First-principles data

crystal, system, functional, remark, "electron affinity (from the bulk band edge, face with the higher vacuum level) [eV]", "electron affinity (from the bulk band edge, face with the lower vacuum level) [eV]"
a free-standing (111) film of 10 cation layers cut from monoclinic (P21/c) Hf0.5Zr0.5O2, "Hf and Zr in alternate planes, bare", one-shot HSE06 on r2SCAN+rVV10 orbitals and geometries, not checked against measurements; the k-mesh can miss a band edge, 2.62, 2.57